First-principles data

When the complex of substitutional Si_Mo with off-centre F_Mo in cubic Mo (Im-3m, No. 229) (periodic simulation cell of 108 sites) is calculated with DFT (r2SCAN) (remark: not checked against measurements; may include binding to the vacancy beside F; only an order of magnitude, with no vibrational entropy), the log₁₀ K_pair at 100 °C (dilute-limit equilibrium ratio of pair concentration to the product of isolated-solute concentrations, all per host atom) is 5.0 and the log₁₀ K_pair at 400 °C (dilute-limit equilibrium ratio of pair concentration to the product of isolated-solute concentrations, all per host atom) is 3.0.